[r²SCAN + SOC] Al1 Fe1 Pt6 in P4/mmm: orbital moments (spins along b, Fe) = 0.050 μB, orbital moments (spins along a, Fe) = 0.045 μB